Relaxed structures from a DFT study of an O vacancy near the interface of HfO2/SiO2 on Si0.75Ge0.25(001) strained to Si

They can include metastable forms and reference structures, such as a clean host or a free molecule. Learned potentials proposed many of the starting structures, and made any amorphous part.

A reaction's end (Ge22H6Hf33O130Si100), relaxed in HSE06:
291
Lattice="10.8885 0 0 0 10.8885 0 1.0626 -0.3853 38.1647" pbc="T T T"
O 2.814 2.813 0.106
O 8.28 8.185 0.145
Si 4.025 3.9 0.227
Si 9.454 9.307 0.203
Si 4.029 9.431 0.241
Si 1.579 1.784 0.347
Si 1.975 7.098 0.299
Si 7.184 7.021 0.402
Si 7.48 1.842 0.499
Si 9.111 3.609 0.477
Ge 2.812 0.096 1.528
Si 0.22 8.181 1.489
Si 8.501 0.097 1.627
Si 5.655 2.823 1.601
Si 3.057 5.557 1.63
Ge 5.55 8.23 1.592
Ge 8.285 5.431 1.723
Ge 10.924 2.805 1.752
Si 4.268 1.426 2.91
Si 9.782 6.841 2.934
Si 1.49 9.574 2.944
Ge 6.977 9.67 2.923
Ge 1.523 4.274 2.962
Si 6.886 4.146 3.114
Si 4.312 6.865 3.089
Si 9.739 1.347 3.159
Si 5.582 0.097 4.33
Ge 2.896 2.794 4.303
Ge 8.361 8.218 4.286
Si 2.882 8.26 4.331
Si 0.235 0.011 4.435
Si 8.315 2.771 4.392
Si 0.17 5.567 4.398
Si 5.626 5.535 4.482
Si 6.937 1.427 5.699
Si 4.217 4.167 5.721
Si 9.7 4.162 5.73
Si 1.529 6.92 5.702
Si 4.25 9.615 5.717
Si 9.693 9.579 5.704
Si 1.557 1.437 5.751
Si 7.014 6.904 5.772
Si 2.933 0.117 7.101
Ge 8.32 0.065 7.065
Ge 5.566 2.779 7.073
Si 11.067 2.804 7.095
Ge 2.868 5.545 7.09
Si 8.379 5.549 7.107
Ge 11.014 8.214 7.094
Si 5.623 8.267 7.099
Si 9.693 1.446 8.436
Ge 6.945 4.203 8.442
Ge 1.503 9.653 8.438
Si 4.248 1.447 8.523
Si 1.508 4.179 8.48
Si 4.274 6.893 8.455
Si 9.69 6.87 8.536
Si 6.966 9.613 8.49
Si 10.994 0.094 9.816
Ge 8.311 2.79 9.827
Si 2.909 2.877 9.833
Si 5.575 5.536 9.847
Ge 2.89 8.252 9.819
Si 5.649 0.111 9.854
Si 11.072 5.526 9.878
Si 8.315 8.257 9.856
Si 1.499 1.489 11.046
Si 4.277 9.635 11.139
Si 9.66 4.18 11.168
Si 1.548 6.892 11.24
Si 6.929 6.886 11.17
Si 9.655 9.634 11.233
Si 6.95 1.474 11.282
Si 4.262 4.205 11.29
Ge 2.916 0.196 12.394
Ge 11.003 2.753 12.46
Si 11.064 8.273 12.546
Si 8.295 0.106 12.625
Ge 8.287 5.528 12.559
Ge 5.539 8.221 12.554
Si 5.623 2.843 12.692
Si 2.949 5.628 12.651
Ge 1.476 4.205 13.807
Si 1.602 9.685 13.752
Si 9.682 6.935 13.886
Si 4.219 1.442 13.965
Si 9.706 1.407 13.963
Ge 6.848 9.659 13.982
Si 6.968 4.207 14.098
Si 4.234 6.975 14.161
Si 2.579 2.623 15.117
Si 0.505 0.282 15.161
Si 10.81 5.338 15.159
Si 8.142 8.11 15.174
Si 3.209 8.857 15.226
Si 4.993 10.513 15.246
Si 8.667 3.036 15.262
Si 5.93 5.894 15.445
O 1.508 1.492 15.61
O 9.737 4.203 15.716
O 7.113 6.98 15.848
H 0.642 5.952 16.29
H 8.821 8.81 16.282
O 3.053 3.411 16.458
H 5.358 -0.001 16.641
O 8.197 2.229 16.606
O 11.131 10.357 16.557
O 2.405 8.732 16.677
O 5.368 5.422 16.903
Si 1.171 9.41 17.504
H 7.933 7.305 17.677
Si 2.673 3.372 18.026
O 11.065 8.279 18.053
Si 7.972 2.645 18.154
O 6.567 3.454 18.158
O 1.176 3.966 18.281
Si 5.448 4.606 18.291
O 10.225 5.868 18.346
O 8.38 7.736 18.41
O 2.71 1.84 18.508
O 9.326 3.427 18.61
O 3.939 4.151 18.702
O 1.816 10.257 18.719
Si 9.921 7.396 18.757
Si 10.613 4.4 18.891
O 7.702 1.39 19.113
Si 2.062 0.76 19.502
O 6.034 5.514 19.505
O 0.612 1.355 19.979
O 6.826 9.993 20.147
O 10 7.701 20.336
Si 7.692 0.445 20.426
O 10.742 4.527 20.483
O 9.287 0.155 20.725
O 3.006 0.582 20.789
Si 6.302 5.172 21.066
Si 10.565 0.987 21.23
Hf 5.986 8.665 21.352
O 7.813 4.761 21.507
O 4.059 8.221 21.513
O 5.208 4.081 21.58
O 7.145 1.149 21.774
O 3.146 5.772 21.795
O 6.049 6.554 21.848
Si 9.457 7.918 21.809
O 7.851 8.109 22.026
O 10.105 2.303 22.135
Hf 9.753 4.367 22.114
O 1.541 7.853 22.247
O 2.793 3.157 22.259
Si 3.804 4.394 22.311
O 11.482 0.282 22.382
Si 3.034 7.296 22.352
O 9.624 6.498 22.638
O 10.043 9.117 22.631
Hf 3 1.062 22.695
O 5.639 9.976 22.77
O 11.298 4.669 23.376
O 2.85 10.022 23.443
Hf 7.551 6.477 23.473
Hf 0.889 9.28 23.48
Hf 6.598 0.742 23.642
O 4.778 1.653 23.68
O 1.666 1.824 23.966
O 3.823 4.587 23.973
O 6.459 4.863 24.048
O 3.428 7.335 24.014
Hf 10.514 1.543 24.17
O 8.451 1.863 24.212
O 8.867 4.714 24.192
O 5.937 7.495 24.334
Hf 1.897 3.811 24.43
Hf 4.532 9.197 24.452
Hf 10.415 6.029 24.849
O 11.537 7.816 24.907
O 10.817 -0.244 24.959
O 8.672 7.326 24.97
O 6.34 10.089 25.084
Hf 7.503 3.495 25.238
Hf 5.064 5.834 25.188
O 3.855 0.117 25.496
O 11.028 2.977 25.503
O 6.544 1.607 25.64
O 1.367 5.452 25.623
Hf 4.518 2.054 25.878
O 2.742 2.961 26.12
O 5.57 3.9 26.156
Hf 2.158 7.242 26.273
O 3.727 8.628 26.296
O 6.693 6.183 26.554
O 3.732 5.928 26.679
O 8.697 9.694 26.685
O 9.816 5.966 26.765
Hf 6.948 10.589 26.928
Hf 8.324 7.487 26.954
Hf 10.595 10.376 27.014
O 1.541 0.7 27.136
O 7.993 3.674 27.128
O 1.329 9.063 27.138
Hf 3.077 10.363 27.24
O 9.972 1.384 27.279
Hf 0.976 2.631 27.396
O 4.69 0.964 27.631
O 6.547 8.81 27.754
Hf 6.531 4.857 28.11
O 10.001 7.868 28.229
O 1.933 6.812 28.288
O 7.291 1.096 28.356
O 10.413 3.857 28.39
O 2.263 3.719 28.54
Hf 8.905 2.445 28.597
O 4.914 3.696 28.746
Hf 3.42 5.395 28.707
O 8.058 6.101 28.735
Hf 9.992 5.802 28.922
O 5.228 6.384 29.032
O 10.642 10.27 29.08
Hf 0.833 8.442 29.216
O 2.799 9.607 29.186
Hf 5.607 1.845 29.381
O 0.924 1.813 29.58
O 7.311 3.392 29.611
Hf 5.795 8.302 29.582
O 5.438 10.445 29.845
O 3.753 1.46 30.134
O 11.07 6.862 30.329
Hf 2.367 2.91 30.415
O 9.271 1.807 30.485
O 2.898 5.057 30.582
O 7.404 8.158 30.566
Hf 10.896 0.423 30.806
Hf 3.678 10.333 30.778
O 9.547 4.587 30.93
O 4.486 8.451 31.134
O 11.729 9.296 31.114
O 5.857 2.451 31.443
Hf 7.927 3.182 31.601
O 1.946 0.779 31.809
O 1.062 3.627 31.863
Si 10.58 4.437 32.147
Si 7.714 8.349 32.138
O 3.5 3.331 32.272
O 7.074 4.877 32.261
O 2.402 7.162 32.449
O 9.162 7.774 32.418
Hf 11.147 7.794 32.35
O 9.877 0.059 32.501
O 7.47 9.894 32.516
Si 4.829 2.546 32.699
Hf 2.51 5.136 32.653
O 7.796 1.65 32.838
O 11.238 5.742 32.817
O 6.503 7.535 32.947
O 3.222 9.785 32.918
Si 8.401 0.195 33.129
O 4.252 1.061 33.064
O 4.73 5.893 33.14
Si 2.741 0.417 33.198
O 9.75 3.533 33.248
Hf 4.065 7.892 33.159
Si 6.377 5.886 33.272
O 5.429 3.271 34.028
O 11.194 8.685 34.119
O 1.915 0.739 34.506
O 2.426 5.166 34.616
O 7.186 5.793 34.682
O 8.234 0.017 34.75
Si 9.965 3.392 34.905
O 3.416 7.57 35.014
O 11.493 2.848 35.238
O 8.777 2.462 35.442
O 9.622 4.87 35.443
O 9.262 7.43 35.42
O 3.471 2.507 35.502
Si 10.752 8.113 35.546
Si 1.94 1.933 35.609
Si 5.094 2.767 35.553
Si 8.486 6.027 35.632
Si 2.429 6.419 35.627
Si 7.78 1.208 35.738
O 6.171 1.539 35.7
O 11.817 6.961 35.921
O 5.423 3.782 36.785
O 10.797 9.208 36.774
O 1.843 1.257 37.072
O 2.83 5.853 37.1
O 7.862 5.98 37.127
O 8.09 0.763 37.248
H 5.731 9.614 37.192
H 10.674 3.657 37.326
O 3.963 7.958 37.956
